Calculated properties

With GGA-PBEsol, we obtain for Ta3TiC3Si [Cm, #8] a unit cell dimension a of 9.958 Å, a b lattice parameter of 3.047 Å and a cell length c of 6.955 Å.

Calculations on the BaCuBiAs(100) surface [P4/nmm, #129] (6.5 Å film) with LDA (remark: doubtful) yield an electronic DOS in a window of about ±0.2 eV centered on the Fermi energy of 0.841 states/eV per atom.

With r²SCAN, we obtain for the MgZnO2(001) surface [I41/amd, #141] (8.5 Å film) an electron affinity (EA) of 2.67 eV.

Calculations on Sr3Ga2P4 [C2/c, #15] with HSE yield a unit cell dimension a of 13.20 Å, a b lattice parameter of 10.21 Å, a cell length c of 6.653 Å, a mass density of 3.896 g/cm^3, an avg. NN distance rNN of 2.601 Å and a conventional-cell β of 90.37 °. Experiment gives it a density of 3.931 g/cm³ (monoclinic, single crystal, 200 K, X-ray density).

Calculations on the Pt4ZnAl3(100) surface [I4/mmm, #139] (10.0 Å film) with HSE yield a calculated electronic band gap of 0.00 eV.

With MACE-MPA-0 (machine-learned potential), we obtain for PdCuAsO [P4/nmm, #129] a mean atomic volume of 17.1 Å^3/atom.

With r²SCAN, we obtain for KNaCu2S2 [Imm2, #44] a formation energy from the elements of -0.81 eV per atom.

Calculations on Hg2Zn3Se4Te [R3m, #160] with MACE-MPA-0+D3(BJ) (machine-learned potential) yield a second-order elastic constant C44 of 11.83 GPa, a Poisson's ratio (Voigt–Reuss–Hill average) of 0.366, a vL (polycrystal) of 3.339 km s⁻¹, a transverse acoustic velocity vT in polycrystalline form of 1.535 km s⁻¹ and a Debye characteristic temperature from elastic data of 172.6 K.

Calculations on the PbCdSe2(10-10) surface [P63mc, #186] (11.0 Å film) with HSE06@PBE yield a calculated electronic band gap of 1.96 eV.

Calculations on a neutral Ga interstitial (Ga(i)) in La2Pt3NiGa4 [P-4m2, #115] (30-atom cell, from the pure elements) with HSE (remark: doubtful: it includes the strain energy of another functional's geometry) yield an E_f of 0.65 eV.

With SevenNet-0 (machine-learned potential), we obtain for the Au2Ag8In(100) surface [C2/m, #12] (14.2 Å film) a surface formation energy of 0.82 J/m2.

Calculations on the Ca2LaRh(110) surface [Cmcm, #63] (3.7 Å film) with HSE yield a calculated electronic band gap of 0.00 eV.

Calculations on Hf7C2N5 [I4/mmm, #139] with HSEsol yield an electronic DOS in a window of about ±0.4 eV centered on the Fermi energy of 0.206 states/eV per atom.

With LDA, we obtain for Sb substituting for Mg (SbMg) in Mg6TiO8 [Fm-3m, #225] (1 in 24) a maximum atom-resolved spin moment of 0.280 Bohr magnetons.

With MACE-MPA-0 (machine-learned potential), we obtain for the TaMo6(10-11) surface [R-3m, #166] (7.6 Å film) a surface formation energy of 3.23 J/m2.

Calculations on the (0001) surface of Ag3InGa3 [P63/mmc] (9.5 Å film) with r²SCAN (remark: doubtful) yield an electronic DOS in a window of about ±0.2 eV centered on the Fermi energy of 0.332 states/eV per atom.

Calculations on Sn3Ge4Si3 [Imm2] with HSE yield a calculated maximum bandgap in the neighbourhood of the Fermi energy of 0.663 eV and a calculated energy gap between occupied and unoccupied states of 0.663 eV.

With HSE, we obtain for the Nb3Ir4Zn(110) surface [P4/mmm, #123] (6.1 Å film) (remark: doubtful: it includes the strain energy of another functional's geometry) a surface formation energy of 2.73 J/m2.

Calculations on a neutral missing Al atom (VAl) in Hf3CrAl3Ge2 [P31m, #157] (27-atom cell) with r²SCAN yield an electronic DOS in a window of about ±0.4 eV centered on the Fermi energy of 0.500 states/eV per atom, a spin polarization near EF of -19.41 %, a total spin magnetic moment of the cell of 4.797 Bohr magnetons and a maximum atom-resolved spin moment of 2.618 Bohr magnetons.

Calculations on the (010) surface of SrLaAu3 [Cmcm] (14.3 Å film) with r²SCAN+SOC (remark: doubtful: it includes the strain energy of another functional's geometry) yield a surface formation energy of 0.74 J/m2.

With OFR2, we obtain for the Y5Ru4Ni(110) surface [P4/mmm, #123] (4.8 Å film) (remark: doubtful) an electronic DOS in a window of about ±0.2 eV centered on the Fermi energy of 0.692 states/eV per atom.

Calculations on YTaIr2Sb2 [Pmn21, #31] with LDA yield a directionally averaged hole effective mass (harmonic mean) of 0.721 m_e.

Calculations on Sc3Se2 [Pnma, #62] with r²SCAN+SOC yield an electronic DOS in a window of about ±0.4 eV centered on the Fermi energy of 0.577 states/eV per atom.

Calculations on a neutral H vacancy (site 2 of 5) in InNH5OF4 [P-1] (24-atom cell, from the pure elements) with HSE (remark: doubtful: it includes the strain energy of another functional's geometry) yield an E_f of 3.48 eV.

Calculations on Ca substituting for Mg (CaMg) in MgLaCuZn [F-43m, #216] (1 in 8) with N12 yield an electronic DOS in a window of about ±0.4 eV centered on the Fermi energy of 0.621 states/eV per atom.

With PET-OMat-S (machine-learned potential), we obtain for NiPt [P2/m, #10] a mean atomic volume of 13.3 Å^3/atom.

Calculations on TaW2Mo3C3 [Cm, #8] with OFR2 yield an electronic DOS in a window of about ±0.4 eV centered on the Fermi energy of 0.460 states/eV per atom.

With TASK, we obtain for a (11-20) film of KCuTe (about 11 Å thick (on the ordered crystal's own axes), with Cs for the outermost K) an ionization energy of 3.03 eV.

With HSE12s, we obtain for PdSiS3 [C2/m, #12] a calculated maximum bandgap in the neighbourhood of the Fermi energy of 2.527 eV and a calculated energy gap between occupied and unoccupied states of 2.527 eV.

Calculations on Au substituting for Nb (AuNb) in Nb2GaC MAX phase [P63/mmc, #194] (6.25% Au) with r²SCAN yield a unit cell dimension a of 3.130 Å, a cell length c of 13.73 Å, an average of the 3 shortest interatomic distances from the doping site of 2.526 Å and a ΔV_atom/V_atom of 0.758 %.

With MS-B86bl, we obtain for a (111) film of YbIn3 (about 8 Å thick, with Sn for the outermost In) (remark: doubtful) an electronic DOS in a window of about ±0.2 eV centered on the Fermi energy of 0.198 states/eV per atom.

Calculations on Hf substituting for Pb (HfPb) in macedonite (PbTiO3) (1 in 8) with HSE yield a calculated maximum bandgap in the neighbourhood of the Fermi energy of 3.257 eV and a calculated energy gap between occupied and unoccupied states of 0.035 eV.